Simulation summary

crystal  symmetry  theory  result
Ag3WCl8  C222  r2SCAN+U+rVV10  sizes of spin moments (with spin-orbit coupling, W) 0.62 μB; net spin moment (with spin-orbit coupling) 0.97 μB per formula unit
TlBe₂CrF₈  R-3  r2SCAN+U  sizes of spin moments (with spin-orbit coupling, Cr) 2.42 μB; net spin moment (with spin-orbit coupling) 3.00 μB per formula unit
Mg₃CrAu₁₂  P4/mmm  DFT (r2SCAN)  sizes of spin moments (with spin-orbit coupling, Cr) 3.91 μB; net spin moment (with spin-orbit coupling) 4.50 μB per formula unit
HgCo₂Cl₆  C2/c  r2SCAN+U+rVV10  sizes of spin moments (with spin-orbit coupling, Co) 2.57 μB
Tl2CrPaS4  P2/m  DFT (r2SCAN)  sizes of spin moments (with spin-orbit coupling, Cr) 3.47 μB; sizes of spin moments (with spin-orbit coupling, Pa) 0.62 μB; net spin moment (with spin-orbit coupling) 4.85 μB per formula unit
SnNb(PO₄)₂  C2/m  DFT (r2SCAN)  sizes of spin moments (with spin-orbit coupling, Nb) 0.45 μB
Cs₂Tl₃OsO₆  C2/m  DFT (r2SCAN)  sizes of spin moments (with spin-orbit coupling, Os) 0.41 μB; net spin moment (with spin-orbit coupling) 0.94 μB per formula unit
Ca₂NiIrSb₂  Ibam  DFT (r2SCAN)  sizes of spin moments (with spin-orbit coupling, Ni) 0.43 μB; sizes of spin moments (with spin-orbit coupling, Ir) 0.16 μB